Calculated properties

hydroxylated α-cristobalite SiO2(101) (single silanols, 4.9 OH/nm²), band of the Si-O stretch of OH bonded to Hf and Si (one mode per cell) at the reacting site before the step O-HfI3* + NH3 → O-HfI2(NH2)* + HI (earlier: HfI4 binds at O-H and loses I as HI), 1.6 nm² cell by rev-vdW-DF2 (remark: not checked against measurements; less sure, as it couples to atoms that were held) → IR intensity per cell with the field normal to the surface 48 km/mol
C₃-back-bonded Si dangling bond near the polar-face interfaces of nitrided SiO2 with 4H-SiC, 0.7 Å into the 4H-SiC from interface 1, the Si face, (0001), of 4H-SiC against nitrided SiO2, total charge 0, reaction: Si-H → H in one of that atom's back bonds by r²SCAN (remark: one path at one site in one model; the same calculation in HSE06 missed its lab check) → barrier for the forward reaction 3.34 eV, energy of the transition state relative to the final state 0.11 eV, reaction energy (negative = exothermic) 3.23 eV
amorphous In-Ga-O with In:Ga = 1:2, Ga atom (bonded to 4 O; 2.44 Å from the defect) at interstitial H (charge -1; as a hydroxyl; nearest metals Ga at 2.4 Å, Ga at 2.5 Å, Ga at 2.6 Å, Ga at 2.6 Å and In at 2.8 Å) by LAK on r2SCAN geometries (remark: such values missed their lab check; a learned potential made the glass; metals trap two of the electrons, and in HSE06 such forms are almost never as stable as charge +1; includes a lasting rearrangement of the glass) → gallium-71 quadrupolar coupling C_Q 27.9 MHz
cyclo[CH2CH2CH2CH2CH2CH2CHCH]_ads → cyclo[CH2CH2CH2CHCH2CH2CHCH]_ads + H_ads at the rhodium (100) surface by optB88-vdW//rev-vdW-DF2 (remark: the same calculation in rev-vdW-DF2 missed its lab check) → activation energy from the adsorbed reactant 0.77 eV, E_TS − E(gas-phase reactant) -1.06 eV
cubic BN (F-43m) with Si on 1.56% of the N sites (1.3×10²¹ cm⁻³), periodic array of neutral dopants, at the undoped r2SCAN lattice, site symmetry 3m, no spin-orbit coupling by LAK on r2SCAN geometries (remark: not checked against measurements; another form is close in energy, and other methods may prefer it; other states lie between the host-like edges) → computed energy gap change due to doping, between the band edges of host character 0.166 eV
amorphous In-Zn-O with In:Zn = 5:1, O atom (bonded to 4 In; 2.93 Å from the defect) at interstitial H (charge -1; as H on metal; nearest metals Zn at 1.8 Å, In at 2.0 Å, In at 3.3 Å, In at 3.3 Å and In at 3.4 Å) by HSE06 on r2SCAN geometries (remark: such values missed their lab check; a learned potential made the glass; usually not the lowest form at this charge) → ¹⁷O C_Q -3.33 MHz
bare ruthenium (0001) substrate, band of the antisymmetric Si-C stretch of CH3 bonded to Ru and Si (one mode per cell) at the reacting site after the step SiHMe3 → SiMe3* + H*, 1.0 nm² cell by PBEsol (remark: such values missed their lab check in r2SCAN+rVV10; the product may have lower forms) → harmonic frequency 603 cm^-1
amorphous In-Ga-Zn oxide (In:Ga:Zn = 3:2:1), O atom (bonded to 2 In, 1 Ga and 1 Zn; 3.27 Å from the defect) at an O vacancy holding two H (charge +2; as one H on metal and a hydroxyl; the missing O was bonded to 2 In and 2 Ga; nearest metals Ga at 1.7 Å, In at 2.3 Å, In at 2.4 Å, Ga at 2.6 Å and In at 3.5 Å) by r²SCAN (remark: not checked against measurements; a learned potential made the glass; without the cell's charged background, about 0.2 eV higher per unit of positive charge; with the core hole its sign may differ) → initial-state ΔBE(O 1s) vs. the O mean in the defect-free film 0.56 eV, initial-state O 1s core-level binding energy shift relative to the same atom in the defect-free structure 0.09 eV
Pca2₁ ZrO2 with an uncompensated oxygen-vacancy concentration of 3.12% of the O sublattice, (111) film at -2% biaxial strain, Zr32O62 cell, uniform polarization reversal through the tetragonal structure by HSE06 on r2SCAN+rVV10 geometries → computed bandgap energy (at the transition state) 1.98 eV
Al7BN8 in Cm, scandium substituting for aluminum, an ordered alloy, on the 4b site with 4 N neighbours at a mean 1.90 Å by DD-RSH-CAM → PL FWHM (300 K, hole capture, initial charge -1) 0.77 eV
non-crystalline In–Ga–Zn oxide with [In]:[Ga]:[Zn] = 3:1:2, O atom (bonded to 2 In and 1 Ga; 2.97 Å from the defect) at interstitial H (charge -1; as H on metal; nearest metals Zn at 1.7 Å, In at 1.9 Å, In at 2.2 Å, In at 2.8 Å and In at 3.2 Å) by r²SCAN (remark: such values missed their lab check; a learned potential made the glass; usually not the lowest form at this charge) → ¹⁷O C_Q 4.02 MHz, η_Q 0.21
N_O in amorphous Ga-Zn oxide (Ga:Zn = 5:1), at an O site originally bonded to Ga at 1.84 Å, Ga at 1.88 Å, Ga at 1.90 Å, Fermi level at the conduction band minimum, against ½N2 and ½O2 by HISS (remark: a learned potential made the glass; not checked against measurements, and a related check on crystals missed; a single hole may be bound too weakly; one site in one model) → E_form, charge state 0 4.54 eV
4H-carborundum, complex formed by magnesium substituting for silicon and a missing carbon atom, 4H polytype, charge 0, Cs symmetry, local vibrational mode: the highest of 3, mostly of atoms other than the defect's Mg, in a phonon gap by r²SCAN (remark: its lab check passed, but had no case like this) → harmonic vibrational frequency 699 cm^-1, vibrational frequency in the harmonic approximation with magnesium-26 rather than magnesium-24 in the defect center 698 cm^-1, ω_harm (one ¹²C → ¹³C, 2.10 Å from defect Mg) 684 cm^-1
splitting of surface-bound Ta(CH3)3Cl2 into adsorbed Ta(CH3)3Cl and one chlorine adatom on the silicon-terminated (10-12) face of TaSi2 precovered with 13.8 hydrogen atoms per square nanometer, 1.53 nm² cell by harmonic transition-state theory on r2SCAN+rVV10//rev-vdW-DF2 (remark: the same calculation in rev-vdW-DF2 missed its lab check on clean surfaces' barriers; the surface itself rearranges; may be too fast, as any rise to the separated fragments isn't counted) → lg(k_fwd/s⁻¹) at 200 °C 1.2, lg(k_fwd/s⁻¹) at 300 °C 3.0, lg(k_fwd/s⁻¹) at 400 °C 4.3, log₁₀ of the reaction probability per gas-surface collision at 300 °C, without blocking by the layer -9.5
non-crystalline In–Ga–Zn oxide with [In]:[Ga]:[Zn] = 2:3:1, O atom (neighbours Ga at 1.82 Å (which has 4 O), Zn at 1.94 Å (4 O), In at 2.08 Å (5 O)), defect-free, quenched sample 8, 1 eV broadening, energy scale calibrated to ZnO's measured peak by r2SCAN with half a core hole (remark: not checked against measurements; a learned potential made the glass) → O K-edge XANES peak height (absolute cross section, peak 1 of 4) 0.99 Mb, O K-edge XAS peak cross-section (peak 2 of 4) 0.76 Mb, σ_abs at the 3rd of 4 O K-edge peaks 0.62 Mb, oxygen K-edge X-ray absorption cross section at peak 4 of 4 0.54 Mb
Si on Ga's site with added H near the interface of Al2O3 on GaN(0001), 3.5 Å into the GaN from interface 1, the Ga face, (0001), of GaN against Al2O3 by r²SCAN (remark: one site in one model; the passivant doesn't stay bonded at the defect; its depth differs with its charge; this method missed its lab check) → d(N-H), q = +2 1.009 Å, harmonic N-H stretching-mode wavenumber (q = +2) 3545 cm^-1, anharmonic N–H stretching frequency, charge state +2 3397 cm^-1, harmonic N-D stretching-mode wavenumber in the +2 charge state 2590 cm^-1, anharmonic fundamental N–²H stretch wavenumber, charge state +2 2510 cm^-1
iridium(111) carrying a quarter monolayer of oxygen in fcc hollows, (2×2), band of the Ru-C stretch of CH bonded to two C and Ru (mixed with the skeletal bend at C bonded to three C and Ru; skeletal bend at CH bonded to two C and Ru; 5 modes per cell) at the reacting site after the step Ru(EtCp)2 → C14H17Ru* + H* (Ru(EtCp)2 dissociates at a C-H bond of an ethyl's CH3), 1.0 nm² cell by r2SCAN+rVV10 (remark: such values missed their lab check in r2SCAN+rVV10; the product may have lower forms) → harmonic freq. (intensity-weighted avg.) 402 cm^-1, ω_harm (D in place of H) 376 cm^-1
InGaZnO4 (R3m) with As on 11.1% of the Ga sites (1.4×10²¹ cm⁻³), crystal with Ga and Zn in separate layers, periodic array of neutral dopants, at the undoped r2SCAN lattice, site symmetry m, no spin-orbit coupling by LAK on r2SCAN geometries (remark: not checked against measurements; another form is close in energy, and other methods may prefer it) → doping-induced valence band edge shift (aligned at the host cores) -0.010 eV, Bloch character retained by the valence band edge 99 %, As-projected weight of the valence-band edge 0.1 %
hydroxylated (-111) surface of monoclinic HfO2 with 2.3 terminal and 2.3 bridging OH groups per nm², Co atom (in C5H5Co; bonded to 5 C, and to 2 O of the surface) of the adsorbed product of the step O-H* + CoCp2 → O-Co(C5H5)* + CpH, coverage 0.76 per nm² by HSE06 ΔSCF on r2SCAN+rVV10 geometries (remark: its lab check passed, but had no case like this; its calibration, in a metal, may not carry over; the product may have lower forms; less sure, as electrons probably drifted into a level that the hole pulls down; about the mean of a spin-split line; less sure for a transition metal in a compound) → Co 2p3/2 BE (vs. E_vac of the adsorbate-free surface, one-point calibration to experiment) 785.34 eV
product-complex minimum on the gas-phase potential energy surface for the protolysis HfH2(CH3O)2 + H2 → HfH3(CH3O) + CH3OH, singlet by ωB97X-D3(BJ) → Hf-O bond length (bond that breaks during the reaction) 2.30 Å, Mayer bond order of the Hf–O bond broken in the reaction 0.29, internuclear distance R(H-H) of the bond that undergoes scission 2.45 Å, Mayer bond order of the H-H bond cleaved in the reaction 0.00, separation of the hafnium and hydrogen atoms between which the reaction forms a bond 1.89 Å, Mayer bond order for the hafnium–hydrogen bond established in the course of the reaction 0.93
gaseous GeI3, name: triiodogermyl radical by binary-encounter-Bethe (BEB) theory on G0W0 levels//ωB97X-D3(BJ) (remark: not checked against measurements) → electron-impact total ionization cross section (TICS) at 70 eV 20.0 Å², electron-impact total ionization cross section (TICS) at 100 eV 18.0 Å², electron-impact total ionization cross section (TICS) at 200 eV 12.8 Å², electron-impact total ionization cross section (TICS) at 500 eV 6.93 Å², electron-impact total ionization cross section (TICS) at 1000 eV 4.06 Å²
wurtzite AlN in P63mc, C on N's site next to O on N's site, charge -1, spin 1/2, about Cs symmetry, nucleus: O with 4 Al at 1.84 to 2.03 Å, part of the defect, 2.02 Å from the atom with the most spin by PBEsol on HSE06 geometries (remark: this charge is never the stable one) → isotropic ¹⁷O hyperfine constant A_iso -215 MHz, uniaxial hyperfine constant b of the oxygen-17 nucleus (A∥ = a + 2b) -8.27 MHz, oxygen-17 quadrupole coupling constant (QCC) -0.21 MHz, ∫(ρ↑ − ρ↓) dV over the atom's Voronoi cell 0.095 electrons
β-Si3N4(0001) (NH2: 6.0 nm⁻², NH: 6.0 nm⁻²), etch step (*N)2(*NH)Si(OH) + HF(g) + H2O(g) → (*N)2SiF(OH)···*NH2 + H2O(g) (HF adding across the Si-N back bond (to *NH), with H2O as the proton's relay), 1.50 nm² cell by r2SCAN+rVV10 (remark: this method missed its lab check on barriers; a better way to the gas may need less; a proton is already shared or passed in the adsorbed state) → overall activation energy (maximum energy rise from any state to any later state, desorption included) 2.01 eV
BN in F-43m, N on B's site, net spin 1 μB at charge +1 and 0 μB at charge 0 by HSE06 → total mass-weighted distortion ΔQ (+1/0) 0.98 amu^½ Å, maximum atomic displacement between charge states +1 and 0 0.23 Å